Simulation summary

| compound | system | functional | remark | result |
|---|---|---|---|---|
| OH-terminated wurtzite ZnO(0001) with a bridging hydroxyl density of 5.6 nm⁻² | reaction C4H9S* → C4H8 + SH* at a full inhibitor layer of butanethiol (bound by BuSH + OH* → C4H9S* + H2O; 5.5 per nm²), 1.44 nm² cell | HSE06-D3(BJ)//r2SCAN+rVV10 | r2SCAN+rVV10 missed its lab check on layers' densities and losses; the polar slab has an unscreened field | activation barrier 2.94 eV; E_rxn, adsorbed final state 1.03 eV; energy change of reaction, with the gaseous product released from the surface 1.44 eV; reaction energy for desorption of the gaseous product 0.41 eV |
| (2×1)-reconstructed Si(100) with each dimer capped by one NH2 and one H (NH2 groups all on the same side of the row) | reaction N-H* + RuCp2 → N-Ru(C5H5)* + CpH (RuCp2 = bis(cyclopentadienyl)ruthenium), 1.18 nm² cell | r2SCAN+rVV10 | this method missed its lab check on barriers; a higher saddle may lie on the way | activation barrier from the adsorbed state 2.32 eV; ETS − E(separated reactants) 1.63 eV |
| amorphous MoO3 with 4.1 OH per nm² (a model of molybdenum's native oxide) | reaction Ru(EtCp)2 → C14H17Ru* + H* (by C-H scission; Ru(EtCp)2 = bis(ethylcyclopentadienyl)ruthenium) at a full inhibitor layer of bis(dimethylamino)dimethylsilane (bound by SiMe2(NMe2)2 + H* → SiC4H12N* + C2H7N; 2.0 per nm²), less one molecule per cell,, 1.46 nm² cell | r2SCAN+rVV10 | not checked against measurements; from a constrained structure, not a true saddle; one patch of a glass that a learned potential made; the adsorbed precursor is ionized, so this holds only at about one per cell | activation barrier from the adsorbed state 1.15 eV |
| amorphous Al2O3 with 7.2 OH per nm² | reaction acetone → acetone* (bound by its C and its O, with one of the surface's OH pulled off it and onto the C in the product's settled form), 1.11 nm² cell | r2SCAN+rVV10 | this method missed its lab check on barriers; a lower path may exist; includes a surface proton's move; one patch of a glass that a learned potential made; the slab has a lower form | activation barrier from the adsorbed state 1.08 eV |
| bare ruthenium(0001) | reaction C11H19O2* + H2 → Hthd + H* at a full inhibitor layer of 2,2,6,6-tetramethyl-3,5-heptanedione (enol) (bound by Hthd → C11H19O2* + ½ H2; 1.9 per nm²), 1.57 nm² cell | RPBE//r2SCAN+rVV10 | r2SCAN+rVV10 missed its lab check on layers' densities and losses; a barrierless path may exist | activation barrier from the adsorbed state 0.87 eV; ETS − E(separated reactants) 0.75 eV; largest barrier from any local minimum along the path 0.73 eV |
| bare W(110) | reaction MoCl5 → MoCl4* + Cl* at a full inhibitor layer of octylphosphonic acid (bound by OctPO3H2 → PC8H18O3* + ½ H2; 5.4 per nm²), 1.48 nm² cell | r2SCAN+rVV10 | not checked against measurements; an inhibitor lifts off the surface, over an unknown barrier; from a constrained structure, not a true saddle; includes a rearrangement of the surface; the adsorbed precursor is ionized, so this holds only at about one per cell; the inhibitors move aside, over an unknown barrier; the top may be a constrained point on the way into the layer | activation barrier from the adsorbed state 2.19 eV |
| bare copper(111) | reaction Ru(PhEt)(Et-chd) → Ru(PhEt)* + Et-chd* (Ru(PhEt)(Et-chd) = (1-ethyl-1,4-cyclohexadiene)(ethylbenzene)ruthenium), 1.48 nm² cell | rev-vdW-DF2//r2SCAN+rVV10 | r2SCAN+rVV10 missed its lab check on barriers; a higher saddle may lie on the way; its electronic state is in doubt; the path was followed in a higher electronic state; the saddle covers only part of the step; the saddle may be that of another motion | activation barrier from the adsorbed state 1.14 eV; ETS − E(separated reactants) 0.22 eV |
| bare cubic TaN(100), distorted | reaction Hf(NMe2)4 → C8H23HfN4* + H* (by C-H scission, on the surface's metal atoms; Hf(NMe2)4 = tetrakis(dimethylamido)hafnium) at a full inhibitor layer of bis(dimethylamino)dimethylsilane (bound by SiMe2(NMe2)2 → SiC4H12N* + C2H6N*; 1.3 per nm²), less one molecule per cell,, 1.54 nm² cell | r2SCAN+rVV10 | not checked against measurements; the ideal slab's distortion is peculiar to this cell | activation barrier from the adsorbed state 0.17 eV |
| bare amorphous HfO2 substrate | reaction Mo(PhEt)2 → Mo(PhEt)* + PhEt (Mo(PhEt)2 = bis(ethylbenzene)molybdenum), 1.19 nm² cell | ωB97M-V//r2SCAN+rVV10 | r2SCAN+rVV10 missed its lab check on barriers; a higher saddle may lie on the way; a lower path may exist; an unconfirmed saddle; crowded by its periodic images; one patch of a glass that a learned potential made | activation barrier from the adsorbed state 1.99 eV |
| amorphous Si3N4 with 4.3 NH2 and 4.3 NH per nm² | reaction N-H* + NiCp2 → N-Ni(C5H5)* + CpH (NiCp2 = bis(cyclopentadienyl)nickel), 1.16 nm² cell | ωB97M-V//r2SCAN+rVV10 | r2SCAN+rVV10 missed its lab check on barriers; a lower path may exist; a spin crossing wasn't calculated; its edge-sharing tetrahedra may be unusually reactive; one patch of a glass that a learned potential made; the slab has a lower form | activation barrier from the adsorbed state 1.98 eV; ETS − E(separated reactants) 1.19 eV |
| α-cristobalite SiO2(101) slab with 4.9 Si-H terminations per nm² of surface | reaction Si-H* + HfCp(NMe2)3 → Si-NMe2* + HfH(C5H5)(NMe2)2 (HfCp(NMe2)3 = (cyclopentadienyl)tris(dimethylamido)hafnium), 1.63 nm² cell | HSE06-D3(BJ)//r2SCAN+rVV10 | r2SCAN+rVV10 missed its lab check on barriers | activation barrier from the adsorbed state 0.71 eV; ETS − E(separated reactants) -0.05 eV |
| Si0.5Ge0.5(100)-(2×1), with one H on each dimer atom | reaction Ge-H* + Ru(tmm)(CO)3 → Ge-Ru(CO)3(tmm·H)* (Ru(tmm)(CO)3 = tricarbonyl(trimethylenemethane)ruthenium), 1.22 nm² cell | rev-vdW-DF2//r2SCAN+rVV10 | r2SCAN+rVV10 missed its lab check on barriers; a higher saddle may lie on the way; an unconfirmed saddle; one random arrangement of the alloy | activation barrier from the adsorbed state 1.38 eV; ETS − E(separated reactants) 1.00 eV |